Calculated properties

cubic Laves phase NaAu2 (-0.5% biaxial strain in the (001) plane) was studied in DFT-PBE, where its density of states at the Fermi level equals 0.237 states/eV per atom, its energy relative to the unstrained cell equals 0.273 meV/atom and its mean in-plane stress, positive in tension equals -0.439 GPa.